First-principles data

At the r²SCAN+rVV10 level, the band of the antisymmetric Hf-N stretch of N bonded to two C and Hf (mixed with the rock of CH3 bonded to N; symmetric N-C stretch of CH3 bonded to N; one mode per cell) at the reacting site after the step La-O-H* + Hf(NMe2)4 → La-O-Hf(NMe2)3* + HNMe2 (earlier: LaCp3 binds at O-H and loses Cp as CpH, then H2O replaces the grafted group's Cp with OH, releasing CpH (twice)) on OH-terminated α-cristobalite SiO$_{2}$(101) with 4.9 single Si-OH groups per nm² (in-plane cell area of 1.6 nm²) (remark: such values missed their lab check in r2SCAN+rVV10; other bonds also changed, which the equation doesn't show; the product may have lower forms) shows a harmonic wavenumber of 540 cm-1 and a harmonic wavenumber with D in place of H of 480 cm-1.